Computed values

Task: estimate the HISS result for a N_P^× center in monoclinic In3N2P (Cc, monoclinic) (36 atoms per supercell).
Answer: calculated largest spacing between adjacent energy levels near the Fermi level 0.543 eV and calculated energy gap between occupied and unoccupied states 0.543 eV

Task: estimate the r²SCAN+rVV10 result for the tetragonal BPSe4(100) surface (I-4, tetragonal) (11.2-Å-thick slab).
Answer: conduction band minimum below the vacuum level 4.05 eV

Task: estimate the HISS result for monoclinic In5Cu3Ni2 (Cm, monoclinic).
Answer: DOS within ~0.4 eV of EF 0.235 states/eV per atom

Q: What does HSE06 give for a V_I^× center (site 2 of 3) in rhombohedral ordered Na0.8Li0.2I (R-3m, rhombohedral) (30-atom supercell, referenced to the pure elements)?
A: The E_f is 3.74 eV.

Task: estimate the WC result for the tetragonal RuRb2Cl5Br(100) surface (I4mm, tetragonal) (3.5-Å-thick slab) (remark: doubtful: it includes the strain energy of another functional's geometry).
Answer: surface formation energy 0.17 J m⁻²

Task: estimate the r²SCAN result for an Al_Au center in tetragonal Au4Ti (I4/m, tetragonal) (25% Al doping) (remark: doubtful: the average over energy may be far from the value at the Fermi level itself, and can even change the other way).
Answer: DOS within ~0.4 eV of EF 0.543 states/eV per atom

Q: What does HISS give for the orthorhombic RhMg2Ca(010) surface (Pnma, orthorhombic) (7.8-Å-thick slab)?
A: The DOS within ~0.2 eV of EF is 0.388 states/eV per atom.

Task: estimate the r²SCAN result for an Ag_Mg center (site 1 of 2) in hexagonal LaMg6Ca (P-6m2, hexagonal) (1-in-36 replacement) (remark: doubtful: the cells may differ in a second way, such as a distortion that only some of them made, so their differences needn't come from the stated change).
Answer: substitution energy E_sub -0.53 eV

Task: estimate the PBEsol result for the (010) surface of La3Pt2NiZnSn2 (Amm2) (12.9 Å film).
Answer: vacuum work function 2.75 eV

Q: What does HSE06 give for the orthorhombic AlAg5La6(100) surface (Cmmm, orthorhombic) (7.9-Å-thick slab)?
A: The calculated band-gap energy is 0.00 eV.

Task: estimate the r²SCAN result for an Au_Ni center in trigonal Al2Cu8NiRu (P3m1, trigonal) (1-in-4 replacement).
Answer: lattice parameter a 4.101 angstrom, c 10.02 angstrom, average distance from the dopant site to its 8 nearest neighbors 2.610 angstrom and lattice volume change on a per-atom basis 1.555 %

Task: estimate the r²SCAN result for a neutral Al vacancy (site 2 of 4) in Al2BP3 (Cm) (72-atom cell).
Answer: calculated largest spacing between adjacent energy levels near the Fermi level 0.747 eV and calculated energy gap between occupied and unoccupied states 0.000 eV

Q: What does r²SCAN give for a Ge_i^× center in tetragonal Pt3IrSr2Ge4 (P-4m2, tetragonal) (30-atom supercell, referenced to the pure elements)?
A: The E_f is 2.64 eV.

Task: estimate the PBEsol+DMFT result for rhombohedral Ni4CaO8 (R-3m, rhombohedral).
Answer: maximum dynamically screened moment of a d shell in the paramagnetic state 1.771 μB and largest instantaneous d-shell moment m_inst 1.838 μB

Q: What does HSE06 give for the (110) surface of KPbF2Br (Cmcm) (10.8 Å film)?
A: The conduction band minimum below the vacuum level is 1.09 eV.

Q: What does vdW-DF2 give for La8Ge5Sb (I-4)?
A: The DOS within ~0.4 eV of EF is 0.696 states/eV per atom.

Q: What does PBEsol give for the monoclinic GaSr2SbP(100) surface (P2_1/m, monoclinic) (20.9-Å-thick slab)?
A: The vacuum work function is 3.07 eV.

Q: What does PET-OMAD-S (machine-learned potential) give for Mg4Hf3ZrCu3AgIn4 (R3m)?
A: The formation energy is -0.08 eV/atom.

Task: estimate the PBEsol result for the orthorhombic CoVAs(001) surface (Pnma, orthorhombic) (6.8-Å-thick slab).
Answer: DOS within ~0.2 eV of EF 0.948 states/eV per atom, DOS spin polarization near EF -8.62 % and max. atomic spin moment ms 1.229 μB

Task: estimate the PBEsol result for monoclinic Sn4Ni2Co (C2/m, monoclinic).
Answer: mean atomic volume 17.4 Å^3/atom

Task: estimate the WC result for the hexagonal Sc2MgB6(10-10) surface (P6/mmm, hexagonal) (18.6-Å-thick slab) (remark: doubtful: it includes the strain energy of another functional's geometry).
Answer: surface formation energy 3.28 J m⁻²

Q: What does TM give for a Co_Ir center (4-fold site) in tetragonal Ir5Hf3B2 (P4/mbm, tetragonal) (1-in-20 replacement) (remark: doubtful: it includes the strain energy of another functional's geometry)?
A: The substitution energy E_sub is -0.04 eV.

Q: What does r²SCAN give for the monoclinic AlAg3(001) surface (C2/c, monoclinic) (11.7-Å-thick slab)?
A: The vacuum work function is 4.63 eV.

Q: What does HSE06 give for the tetragonal Co2CaSb2(100) surface (I4/mmm, tetragonal) (8.5-Å-thick slab)?
A: The DOS within ~0.2 eV of EF is 0.146 states/eV per atom, the DOS spin polarization near EF is 83.15 % and the max. atomic spin moment ms is 1.808 μB.